crystal  symmetry  functional  result
NiCu₅  Cm  DFT (r2SCAN)  imaginary dielectric function ε_2 (interband only) at 0.5 eV 42; imaginary dielectric function ε_2 (interband only) at 0.75 eV 36; imaginary dielectric function ε_2 (interband only) at 1 eV 33; imaginary dielectric function ε_2 (interband only) at 1.25 eV 27; imaginary dielectric function ε_2 (interband only) at 1.5 eV 22; imaginary dielectric function ε_2 (interband only) at 2 eV 15
AuIn2S3Cl  R-3m  r²SCAN+SOC  VB spin splitting 0.00 meV; valence-band spin-splitting constant 0.00 eV Å; CB spin splitting 0.00 meV; conduction-band spin-splitting coefficient α 0.00 eV Å
ThRh₃  Pm3̄m  DFT (r2SCAN)  average partial charge on thorium by Bader partitioning 1.68 e; average partial charge on rhodium by Bader partitioning -0.56 e
ZrCu₃Al₂  P6/mmm  DFT (r2SCAN)  shortest Cu–Al distance 2.45 Å; shortest Zr–Al distance 2.94 Å
Y₃Zn₉Sn₂  Immm  DFT (r2SCAN)  ħω_p 3.97 eV; RMS Fermi velocity 5.82 ×10⁵ m/s; ρ·λ 19.7 ×10⁻¹⁶ Ω m²; min. plasma freq. 3.43 eV; maximum Drude plasma frequency 4.70 eV; electrical resistivity times electron mean free path (ρ·λ) for transport along the best axis 15.0 ×10⁻¹⁶ Ω m²
Bi₂MgMnS₄Cl₂  C2/m  DFT (r2SCAN)  Mn-projected spin moment magnitude from a calculation with spin-orbit coupling 4.29 μ_B
BaRu2Ga9  P6/mmm  DFT (r2SCAN)  unscreened free-electron (Drude) plasma energy 3.64 eV; minimum unscreened ħω_p over polarizations 3.29 eV; lowest plasmon energy ħω_pl 13.53 eV; solar absorptivity of the opaque material 46 %; luminous transmittance T_lum for a 10 nm thin film 19 %; spectral width of the indefinite-permittivity range 0.00 eV
Zr₃FeZn  Fmmm  DFT (r2SCAN)  calculated bandgap 0.00 eV